DFT results

At the r2SCAN level, BaCu₂As₂ (P4/nmm) shows a DOS(E_F) of 0.35 per eV per atom.

At the r2SCAN level, CaPtAl4 (Pmma) shows a DOS(E_F) of 0.21 per eV per atom.